[DD-PBE0 on HSE06 geometries] wurtzite gallium nitride (P63mc, #186), Ca substitutional on Ga paired with a Mg substitutional on Ga, charge -1, spin 1/2, about Cs symmetry, nucleus: Ga with 4 N at 1.90 to 1.97 Å, 3.43 Å from the atom with the most spin, mean of 2 alike: ⁶⁹Ga quadrupolar coupling constant CQ = -12.6 MHz, net spin within the atom's Voronoi cell = -0.001 electrons